Simulation summary

Within ωB97M-V/SMD//B3LYP-D4, the intermediate in the aqueous cleavage of the Si-N bond of Si(NH2)3-NH2 (a cluster model of silicon nitride) by H3PO4 (1 further explicit water, etchant at 1 mol/L, associative path; at this point: adduct) is found to have a Wiberg bond index (WBI) for the Si-N bond to the departing group of 0.44, an intrinsic atomic orbital (IAO) charge on the Si center of 1.74 e, an IAO atomic charge on the departing N atom of -0.76 e and a new-bond Si–O Wiberg index of 0.64.